Within r2SCAN meta-GGA, Zr2CuAs4 (P-4m2) is found to have an a-axis length of 3.764 angstrom and a unit-cell parameter c of 9.154 angstrom.
Within r2SCAN meta-GGA, a neutral Sr-site vacancy in SrAg6As2 (P4/mmm) (36-atom cell, chemical potentials of the pure elements) (remark: doubtful) is found to have a formation energy of 3.9 eV.
The (100) surface of Au2Ag (Cmcm) (8.2 Å film) was studied in r2SCAN+D3(BJ), where its electronic DOS in a window of about ±0.2 eV centered on the Fermi energy equals 0.290 states/eV per atom.
A neutral P-site vacancy (site 1 of 2) in P2S7 (P-1) (in the phosphorus-rich limit, using a cell of 36 atoms) was studied in PET-OMat-S+D3(BJ) (machine-learned potential), where its formation energy equals 1.7 eV.
A (100)-oriented surface of V2IrTe6 (C2/m) (film 9.6 angstroms in thickness) was studied in HSEsol (remark: doubtful), where its work function Φ equals 5.3 eV.
Within HSE06+SOC, a neutral I-site vacancy (site 2 of 2) in ZrS2I2 (P-1) (periodic cell with 30 atoms) is found to have a computed widest band gap in the vicinity of the Fermi level of 0.926 eV, a computed gap between the highest occupied and lowest unoccupied levels of 0.923 eV, a total spin moment ms of the cell of 1 Bohr magnetons, a highest spin magnetic moment among all atomic sites of 0.355 Bohr magnetons and a maximum absolute local orbital moment of 0.006 Bohr magnetons.
Within rigid-ion Morse (force field), NiSiO3 (C2/c) (remark: without LO-TO splitting) is found to have a maximum zone-center phonon frequency (no LO-TO splitting) of 1011 cm-1.
A neutral Si-site vacancy in tantalum disilicide (P3212) (periodic cell with 27 atoms) was studied in r2SCAN meta-GGA, where its mean outward relaxation of the nearest neighbours around the defect equals -0.032 angstrom and its maximum host-atom displacement Δr_max equals 0.108 angstrom.
Within MACE-MPA-0 (machine-learned potential), Y6In3O2 (I4/mmm) is found to have a C44 of 23.02 GPa, a Poisson's ratio (Hill) of 0.277, a polycrystalline longitudinal sound velocity of 4.169 km/s, an isotropic aggregate VS of 2.316 km/s and a θD from elastic constants of 263.4 K.
Within r2SCAN+rVV10, a (11-20)-oriented surface of TiSi2C3 (P3m1) (film 6.3 angstroms in thickness) is found to have a surface energy σ of 2.6 J/m².
A (110)-oriented surface of CuGaGe (F-43m) (film 10.2 angstroms in thickness) was studied in HISS+SOC, where its computed band gap Eg equals 0.0 eV.
A substitutional Re dopant in iridium (6.25% Re substitution) was studied in r2SCAN meta-GGA, where its a-axis length equals 3.845 angstrom, its mean distance between the dopant and its 12 nearest neighbours equals 2.705 angstrom and its relative change in mean atomic volume equals 0.097 %.
A (001)-oriented surface of Mg3SSe2 (Immm) (film 11.4 angstroms in thickness) was studied in HSE06 hybrid DFT, where its mean nearest-neighbour (NN) spacing equals 2.583 angstrom, its vertical distance between the film's topmost and bottommost nuclei equals 9.751 angstrom and its minimum distance between any two atoms equals 2.454 angstrom.
A (100)-oriented surface of InAlSb2 (P-4m2) (film 6.7 angstroms in thickness) was studied in HSE06 hybrid DFT, where its surface energy σ equals 0.5 J/m².
Within r2SCAN meta-GGA, a (101)-oriented surface of MnAu4Ag (P4/mmm) (film 12.5 angstroms in thickness) (remark: not the ground state; doubtful) is found to have a spin polarization P close to the Fermi level of -9.00 %.
Within DFT-LDA, Y3PdZn3Si2 (P31m) is found to have an electronic DOS in a window of about ±0.4 eV centered on the Fermi energy of 0.436 states/eV per atom.
Within DFT (PBEsol), the (11-20) surface of GaAlP2 (R-3m) (9.6 Å film) is found to have a VBM depth below vacuum of 5.2 eV.
A (010)-oriented surface of CsCl2 (C2/m) (film 11.8 angstroms in thickness) was studied in HSE03, where its computed band gap Eg equals 2.4 eV.
Within HISS, Ni9Si2Sb (P4/mmm) is found to have a C33 of 333.8 GPa, a C44 of 124.5 GPa and a Poisson's ratio (Hill) of 0.303.
Within AM05, a P substitutional on B in AlB2-type tantalum diboride (P6/mmm) (on 1 of 16 sublattice sites) is found to have an electronic DOS in a window of about ±0.4 eV centered on the Fermi energy of 0.346 states/eV per atom.
Within DFT (PBEsol), Cd2Zn2S3Te (R3m) (remark: without LO-TO splitting) is found to have a maximum zone-center phonon frequency (no LO-TO splitting) of 325 cm-1.
Sc5Co2In4 (Pbam) was studied in DFT-LDA, where its electronic DOS in a window of about ±0.4 eV centered on the Fermi energy equals 0.683 states/eV per atom.
La3Bi2S (P-3m1) was studied in DFT (PBEsol), where its electronic DOS in a window of about ±0.2 eV centered on the Fermi energy equals 0.395 states/eV per atom, its G_VRH equals 32.82 GPa, its isotropic Young's modulus in the Voigt–Reuss–Hill (VRH) scheme equals 83.63 GPa, its C11 equals 102.9 GPa, its C12 equals 33.99 GPa and its C13 equals 49.05 GPa.
Cl substituting for F (site 3 of 4) in SrY2F8 (C2) (1 in 24) was studied in M08-SO, where its computed widest band gap in the vicinity of the Fermi level equals 10.49 eV and its computed gap between the highest occupied and lowest unoccupied levels equals 10.49 eV.
A neutral Ni antisite on the Al site (next to 6 Al, 6 Ni and 2 Rh) in RhNi4CuAl6 (Amm2) (periodic cell with 24 atoms) was studied in BEEF-vdW, where its electronic DOS in a window of about ±0.4 eV centered on the Fermi energy equals 0.457 states/eV per atom.
A neutral Zn antisite on the Ge site in Rb2ZnGe (Cmcm) (periodic cell with 32 atoms) was studied in revM11, where its total spin moment ms of the cell equals 2 Bohr magnetons and its highest spin magnetic moment among all atomic sites equals 0.187 Bohr magnetons.
A Zr substitutional on Ti in Ti2MnF9 (P-3m1) (25% Zr substitution) was studied in HSE06 hybrid DFT, where its computed widest band gap in the vicinity of the Fermi level equals 1.687 eV, its computed gap between the highest occupied and lowest unoccupied levels equals 1.606 eV, its total spin moment ms of the cell equals 12 Bohr magnetons and its highest spin magnetic moment among all atomic sites equals 4.434 Bohr magnetons.
Within PBEsol+DMFT, a W substitutional on Al in copper aluminate (Fd-3m) (on 1 of 16 sublattice sites) is found to have a largest lasting magnetic moment of any d shell in the paramagnetic regime of 0.964 Bohr magnetons and a max. instantaneous d moment of 0.987 Bohr magnetons.
Within HSE06+D3(BJ), a neutral Nb antisite on the Mo site (site 1 of 2) in NbMo2ReS8 (Pmm2) (24-atom cell, chemical potentials of the pure elements) (remark: doubtful: it includes the strain energy of another functional's geometry) is found to have a formation energy of -2.2 eV.
A (110)-oriented surface of Cs2CrF6 (Fm-3m) (film 9.4 angstroms in thickness) was studied in HSE06 hybrid DFT, where its magnetic moment per atom equals 0.2 μB/atom.
Within DFT (PBEsol), a (110)-oriented surface of Hf2NbGa (P4/mmm) (film 4.9 angstroms in thickness) is found to have an electronic DOS in a window of about ±0.2 eV centered on the Fermi energy of 1.171 states/eV per atom.
Within DFT (PBEsol), a (100)-oriented surface of AgZn2GaO4 (I-42m) (film 12.0 angstroms in thickness) is found to have a CBM depth below vacuum of 6.3 eV.